Calculated properties

crystal, case, functional, remark, molybdenum–oxygen bond length in the adsorbate [Å]
"MoOCl₄* on B-precovered Mo(321), 16.2 B nm⁻²", A = 1.11 nm², rev-vdW-DF2, it may split as it lands; the search may have missed a lower arrangement of the layer, 1.88